First-principles data

Within DFT (PBEsol), Heusler TiRu2Ga [Fm-3m] is found to have a K<sub>0</sub> of 236 GPa.
Within DFT (PBEsol), ScAl<sub>6</sub>BN<sub>8</sub> [P3m1, no. 156] is found to have a K<sub>0</sub> of 198 GPa.
VFeGa [I4mm, no. 107] was studied in PET-OMat-S (machine-learned potential), where its K<sub>0</sub> equals 153 GPa.
Within PET-MAD-S 1.6 (machine-learned potential), Mg<sub>2</sub>LaRh [Cmcm, no. 63] is found to have a K<sub>0</sub> of 49 GPa.
SrNbB4 [P6/mmm] was studied in PET-OMat-S (machine-learned potential), where its K<sub>0</sub> equals 185 GPa.
Within DFT (LDA), TlGaSSe [P3m1, no. 156] is found to have a K<sub>0</sub> of 34 GPa.
Cs<sub>3</sub>RbPd<sub>2</sub>H<sub>4</sub> [Amm2, no. 38] was studied in DFT (PBEsol), where its K<sub>0</sub> equals 15 GPa.
MnCo2Ni9 [I4/mmm] (I4/mmm order with 67% unlike pairs) was studied in MACE-MPA-0 (machine-learned potential), where its K<sub>0</sub> equals 205 GPa.
Within PET-MAD-S 1.6 (machine-learned potential), KAg<sub>3</sub>HfTe<sub>4</sub> [P-43m, no. 215] is found to have a K<sub>0</sub> of 27 GPa.
Al<sub>2</sub>NiCu<sub>2</sub> [I4/mmm, no. 139] was studied in MACE-MPA-0 (machine-learned potential), where its K<sub>0</sub> equals 146 GPa.
SrY2Cl8 [P4/mmm] was studied in SevenNet-l3i5 (machine-learned potential), where its K<sub>0</sub> equals 36 GPa.
TiTe<sub>3</sub> [P4/mmm, no. 123] was studied in MACE-MPA-0 (machine-learned potential), where its K<sub>0</sub> equals 49 GPa.
Within DFT (PBEsol), NbRu4Al3 [P4/mmm] is found to have a K<sub>0</sub> of 234 GPa.
SrIr<sub>2</sub>SiGe [I4mm, no. 107] was studied in MACE-MPA-0 (machine-learned potential), where its K<sub>0</sub> equals 85 GPa.
Al<sub>4</sub>NPAs<sub>2</sub> [P-4m2, no. 115] was studied in GFN1-xTB (tight binding), where its K<sub>0</sub> equals 69 GPa.
Within DFT (PBEsol), NbTa<sub>2</sub>SiC<sub>4</sub> [P3m1, no. 156] is found to have a K<sub>0</sub> of 213 GPa.
CoWSb<sub>2</sub> [P6<sub>3</sub>/mmc, no. 194] was studied in hybrid DFT (HSE06), where its K<sub>0</sub> equals 161 GPa.
O3PbPt [Cmcm] was studied in DFT (r2SCAN) (remark: doubtful: two programs disagree under PBEsol), where its K<sub>0</sub> equals 124 GPa.
Within rVV10, C<sub>6</sub>H<sub>2</sub>Cl<sub>2</sub>N<sub>2</sub>O [P2<sub>1</sub>2<sub>1</sub>2<sub>1</sub>, no. 19] is found to have a K<sub>0</sub> of 14 GPa.
Within DFT (PBEsol), Mn<sub>4</sub>NiC<sub>2</sub>As [P-6m2, no. 187] is found to have a K<sub>0</sub> of 177 GPa.
Within SevenNet-0 (machine-learned potential), LaPtSn2 [P21/m] is found to have a K<sub>0</sub> of 73 GPa.
Ba2RuZnN [P4/mmm] was studied in DFT (PBEsol), where its K<sub>0</sub> equals 63 GPa.
MnCd2 [P4/mmm] was studied in PET-OMat-S (machine-learned potential) (remark: not the ground state), where its K<sub>0</sub> equals 45 GPa.
BeFe2Si [P4/mmm] was studied in DFT (PBEsol), where its K<sub>0</sub> equals 233 GPa.